Simulation summary

Task: estimate the r2SCAN on r2SCAN+rVV10 geometries result for a Si atom (bonded to 3 N and C) of gaseous tris(dimethylamino)(methyl)silane (SiMe(NMe2)3) (free gas-phase molecule).
Answer: Bader charge of Si (ground state) 3.02 e and Bader charge of Si (with the core hole, counting its charge) 2.79 e

Q: What does binary-encounter-Bethe (BEB) theory on Hartree-Fock orbitals with an ωB97M-V threshold give for gaseous Ni(CO)4 (name: tetracarbonylnickel) (remark: not checked against measurements; its ionization threshold is unsure; Hartree-Fock's electronic state may differ from DFT's)?
A: The electron-impact ionization rate coefficient (Maxwellian electrons, kT = 2 eV) is 3.1e-16 m³/s, the electron-impact ionization rate coefficient (Maxwellian electrons, kT = 3 eV) is 1.9e-15 m³/s, the electron-impact ionization rate coefficient (Maxwellian electrons, kT = 5 eV) is 1.2e-14 m³/s and the electron-impact ionization rate coefficient (Maxwellian electrons, kT = 10 eV) is 6.6e-14 m³/s.